Computed values

[TPSSh] orthorhombic aluminum selenide (Al2Se3) [Pna21], -0.8% uniaxial strain along [100]: calculated smallest direct gap = 1.903 eV [lab value: unstrained Al2Se3 (wurtzite, P63mc): band gap 3.1 eV (298 K)]
[DFT (r2SCAN)] tetragonal La2Ni3MnSi4 [P-4m2]: formation energy = -0.74 eV per atom
[DFT-PBEsol] tetragonal NiPdAuZn3 [I4/mmm], +1.5% biaxial strain in the (110) plane, other dimensions held: calculated band gap = 0.00 eV
[optB88-vdW] perovskite SrBiO3 (remark: doubtful): hole mass (harmonic mean over directions) = 0.962 m_e
[MACE-MPA-0 (machine-learned potential)] orthorhombic Fe2Pd5 [Immm]: lowest optical phonon at the zone centre (negative if imaginary) = 52.39 cm⁻¹
[DFT-PBEsol] tetragonal Fe6GaAl [P4/mmm]: lowest optical phonon at the zone centre (negative if imaginary) = 161.6 cm⁻¹
[HSE06@PBE] monoclinic hafnium oxide [P21/c], -2.25% biaxial strain in the (001) plane: calculated band gap = 5.94 eV [lab value: unstrained HfO2 (monoclinic, P21/c): band gap 5.8 eV]
[LAK] YNi2Pb [P63/mmc]: density of states within about 0.2 eV of the Fermi level = 0.598 states/eV per atom
[WC] orthorhombic Ba4Ga3Ge [Pmm2]: density of states within about 0.2 eV of the Fermi level = 0.968 states/eV per atom
[rVV10] chlorothiazide form I (C7H6ClN3O4S2), +1.5% biaxial strain in the (001) plane: energy relative to the unstrained cell = 0.385 meV/atom, mean in-plane stress, positive in tension = 0.387 GPa
[optB88-vdW] orthorhombic FePtNiSi3 [Pmm2] (remark: doubtful: it includes the strain energy of another functional's geometry): formation energy = -0.21 eV per atom
[MGGAC] cubic Mo6SnPb [Pm-3]: density of states within about 0.2 eV of the Fermi level = 0.552 states/eV per atom